{"compound": "a-InGaZnO₄ obtained at a quenching rate of 3 K ps⁻¹", "system": "O atom (bonded to 3 Ga and 1 Zn; to 3 Ga without the defect; 3.98 Å from the defect) at interstitial H (charge -1; as a hydroxyl; nearest metals Ga at 2.4 Å, In at 2.5 Å, Zn at 2.6 Å, In at 2.6 Å and Ga at 3.5 Å)", "method": "HSE06 on r2SCAN geometries", "remark": "such values missed their lab check; a learned potential made the glass; metals trap two of the electrons, and in HSE06 such forms are almost never as stable as charge +1; includes a lasting rearrangement of the glass", "quadrupole coupling C_Q of ¹⁷O [MHz]": 3.02}